DFT results

| compound | symmetry | theory | bulk modulus K [GPa] |
|---|---|---|---|
| Cu₂NiSi | P3̄m1, #164 | r2SCAN | 161 |